Task: estimate the r2SCAN+rVV10 result for orthorhombic In5Se5Br [Pmn2_1].
Answer: net magnetic moment 0.00 μB per atom

Task: estimate the r2SCAN result for orthorhombic KLi2As [Pmmn].
Answer: net magnetic moment 0.00 μB per atom

Q: What does r2SCAN give for cubic antiperovskite Ca3SbN?
A: The net magnetic moment is 0.00 μB per atom.

Q: What does r2SCAN give for orthorhombic TlFe2Se2 [Cmcm] (remark: the magnetic order is undecided)?
A: The net magnetic moment is 0.00 μB per atom.